Simulation summary

- MnP-type chromium(III) phosphide [Pnma], +1.5% biaxial strain parallel to (001), zero out-of-plane strain: LDA (VWN) density of states N(E) averaged over approximately E_F ± 0.2 eV 0.866 states/eV per atom
- 6H-carborundum [P63mc], ε = +3% along [0001], all other strain components zero: HSE06 calculated bandgap 2.80 eV [expt.: unstrained SiC (α (mainly 6H), P63mc): band gap 2.86 eV (298 K)]
- tin(IV) oxide (SnO2) [C2/c]: PBEsol (remark: doubtful) average electronic part of the relative permittivity 4.067, orientationally averaged refractive index in the long-wavelength limit 2.017 [expt.: SnO2 (P42/mnm): electronic permittivity 4.1 (approximate value); SnO2 (rutile, P42/mnm): refractive index 2.006]
- W2Al [P42/mnm], +1% biaxial strain parallel to (110): EAM (force field) total energy per atom referenced to zero strain 4.311 meV atom⁻¹, average in-plane stress (tensile positive) 4.163 GPa
- Ca2AuScO4 [P4/mmm]: MACE-MPA-0 (machine-learned potential) formation energy -2.26 eV/atom
- Zr2Fe3Ge [P63/mmc], -1.2% biaxial strain parallel to (0001): CHGNet 0.3.0 (machine-learned potential) total energy per atom referenced to zero strain 2.087 meV atom⁻¹, average in-plane stress (tensile positive) -1.870 GPa
- NbMo2ReS8, 2D sheet: HSE06 calculated bandgap 1.68 eV
- Li6CSe [P-6m2]: PBE lowest ω_opt(Γ) (< 0 if imaginary) -66.41 cm-1
- CoPd [Cmmm], -2% [001] uniaxial strain: MACE-MPA-0 (machine-learned potential) volume 13.3 A^3/atom
- Ga6Al2NP7 [Pm], -1.6% biaxial strain parallel to (100): PBE longest P–X distance (X = first-shell neighbor) 2.412 Å, out-of-plane strain normal to (100) 0.980 %
- Ni2CuAl5 [Pm]: PBEsol density of states N(E) averaged over approximately E_F ± 0.2 eV 0.359 states/eV per atom
- TiRuTe [F-43m]: PBEsol volumetric mass density 8.268 g cm⁻³, mean nearest-neighbor separation 2.623 Å, unit-cell parameter a 6.057 Å, average Ru-site bond length (8 nearest neighbors) 2.623 Å